First-principles data

## Q³ α-cristobalite SiO2(101) surface (4.9 SiOH nm⁻²), band of the torsion of OH bonded to Hf (the higher in wavenumber of 2 such; one mode per cell) at the reacting site before the step O-Hf(C5H5)(OH)2* + H2O → O-Hf(OH)3* + CpH (earlier: HfCp(NMe2)3 binds at O-H and loses NMe2 as HNMe2, then H2O replaces the grafted group's NMe2 with OH, releasing HNMe2 (twice)), 1.6 nm² cell
r2SCAN+rVV10 results
remark: not checked against measurements; less sure, as it couples to atoms that were held
infrared intensity per cell for polarization perpendicular to the surface: 53 km/mol